Simulation summary

## HfTaSi2 (space group R-3m, #166), under uniaxial strain of +2% in the [11-20] direction
PBE results
cell volume per atom: 18.2 Å³/atom

## WC-type MoN (space group P-6m2), +2% uniaxial strain along [1-100]
LDA results
calculated band gap: 0.00 eV
experiment: unstrained MoN (hexagonal, ordered, P63mc): band gap = 0 eV (a metal, no gap)